Simulation summary

Within r²SCAN, SrAu₃Be intermetallic (P4/nmm) is found to have an interband ε2 (0.5 eV) of 21, an interband ε2 (0.75 eV) of 19, an interband ε2 (1 eV) of 20, an interband ε2 (1.25 eV) of 20, an interband ε2 (1.5 eV) of 26 and an interband ε2 (2 eV) of 18.
Within r²SCAN, Sc₅Pd₆Zn intermetallic (Immm) is found to have an interband ε2 (3 eV) of 5.8 and an interband ε2 (5 eV) of 15.
SrRh₄Sb₁₂ (strontium rhodium antimonide) (Im3̄) was studied in r²SCAN, where its interband ε2 (0.5 eV) equals 33, its interband ε2 (0.75 eV) equals 20, its interband ε2 (1 eV) equals 7.4, its interband ε2 (1.25 eV) equals 6.9, its interband ε2 (1.5 eV) equals 11 and its interband ε2 (2 eV) equals 26.
Ta₂P₅ (tantalum phosphide) (Pnma) was studied in r²SCAN, where its interband ε2 (3 eV) equals 16 and its interband ε2 (5 eV) equals 19.
EuRu₂Si₂ (europium ruthenium silicide) (I4/mmm) was studied in r²SCAN, where its interband ε2 (0.5 eV) equals 44, its interband ε2 (0.75 eV) equals 37, its interband ε2 (1 eV) equals 31, its interband ε2 (1.25 eV) equals 21, its interband ε2 (1.5 eV) equals 13 and its interband ε2 (2 eV) equals 15.
CaZn₂In intermetallic (Pmma) was studied in r²SCAN, where its interband ε2 (0.5 eV) equals 39, its interband ε2 (0.75 eV) equals 36, its interband ε2 (1 eV) equals 33, its interband ε2 (1.25 eV) equals 33, its interband ε2 (1.5 eV) equals 34 and its interband ε2 (2 eV) equals 25.
La4CoPt (C2/c) was studied in r²SCAN, where its interband ε2 (0.5 eV) equals 84, its interband ε2 (0.75 eV) equals 45, its interband ε2 (1 eV) equals 30, its interband ε2 (1.25 eV) equals 23, its interband ε2 (1.5 eV) equals 20 and its interband ε2 (2 eV) equals 18.
YMnAl₂ intermetallic (Cmcm) was studied in r²SCAN, where its interband ε2 (0.5 eV) equals 32, its interband ε2 (0.75 eV) equals 27, its interband ε2 (1 eV) equals 19, its interband ε2 (1.25 eV) equals 21, its interband ε2 (1.5 eV) equals 26 and its interband ε2 (2 eV) equals 22.
Within r²SCAN, IrAu₂Zn₃ intermetallic (Cmmm) is found to have an interband ε2 (3 eV) of 10 and an interband ε2 (5 eV) of 7.6.
Within r²SCAN, LaSc₅Ag₄ intermetallic (P4/mmm) is found to have an interband ε2 (3 eV) of 8.0 and an interband ε2 (5 eV) of 5.2.
Within r²SCAN, SrCu₂Ga₃ intermetallic (Cmcm) is found to have an interband ε2 (3 eV) of 18 and an interband ε2 (5 eV) of 5.9.
Within r²SCAN, Ta2RuRh (C2/m) is found to have an interband ε2 (0.5 eV) of 93, an interband ε2 (0.75 eV) of 64, an interband ε2 (1 eV) of 40, an interband ε2 (1.25 eV) of 31, an interband ε2 (1.5 eV) of 34 and an interband ε2 (2 eV) of 28.